First-principles data

Task: estimate the HSE06 result for the (110) facet of CoCrO4 (cobaltous chromate) in No. 63 (4.5 Å slab).
Answer: magnetic moment 0.5 μB/atom

Q: What does r2SCAN give for the (100) surface of Co2PtNi in I4/mmm (3.6 Å film)?
A: The magnetic moment is 1.3 μB/atom.

Q: What does HSE06 give for Co3Ni2O8 in No. 12?
A: The magnetic moment is 0.4 μB/atom.

Task: estimate the HSE06+D3(BJ) result for GdTe3 (gadolinium tritelluride) in No. 63.
Answer: magnetic moment 1.7 μB/atom

Q: What does HSE06 give for the (0001) facet of MnFe3 in No. 194 (9.7 Å slab)?
A: The magnetic moment is 3.3 μB/atom.

Q: What does PBEsol give for a (110)-oriented film of Cs2TlMnCl6 (roughly 8 angstroms thick, using the ordered phase's crystallographic axes)?
A: The magnetic moment is 0.4 μB/atom.

Q: What does HSE06 give for LaCo2SiN in Cmcm?
A: The magnetic moment is 0.8 μB/atom.

Q: What does PBEsol give for a (110)-oriented film of RhPt2Al3 (approximately 8 Å thick, with Ru on the outermost Al sites)?
A: The magnetic moment is 0.4 μB/atom.

Task: estimate the PBEsol+SOC result for the (110) facet of FeCo2Ni in No. 99 (3.5 Å slab).
Answer: magnetic moment 1.8 μB/atom

Q: What does HSE06 give for a (110)-oriented film of HfFeRhAl (~9 Å thick)?
A: The magnetic moment is 0.3 μB/atom.

Q: What does HSE06 give for BaAgCrTe3 in No. 11?
A: The magnetic moment is 0.5 μB/atom.

Q: What does vdW-DF2 give for the (100) facet of FeRh2Pt in No. 119 (5.7 Å slab)?
A: The magnetic moment is 1.0 μB/atom.

Task: estimate the r2SCAN result for the (001) surface of Ca2FeN2 in C2/m (16.9 Å film) (remark: not the ground state).
Answer: magnetic moment 0.4 μB/atom

Q: What does PBEsol give for the (101) facet of Hf4CoAg in No. 123 (9.1 Å slab)?
A: The magnetic moment is 0.0 μB/atom.

Task: estimate the MS-B86bl result for the (111) facet of Fe3As in No. 221 (6.2 Å slab).
Answer: magnetic moment 1.9 μB/atom

Q: What does MS-B86bl give for the (001) facet of FeCo3Ge in No. 63 (7.9 Å slab)?
A: The magnetic moment is 1.5 μB/atom.